TiHf2Mg in No. 123 by DFT (r2SCAN) -> lattice constant a 3.011 Å, lattice constant c 9.272 Å, density 8.475 g/cm³, mean distance to the nearest neighbour 2.983 Å